At the HSE level, interstitial titanium in zinc-blende GaAs (F-43m) (charge +2, spin 1, about C3v symmetry, nucleus: Ti with 4 Ga at 2.66 to 2.71 Å and 6 As at 2.79 to 2.87 Å, part of the defect and with the most spin) (remark: transition-metal guests' couplings missed their lab check; much of the isotropic part may be the PAW potential's error; the orbital term is left out, and may be large) shows an A_iso(⁴⁷Ti) of 26.0 MHz.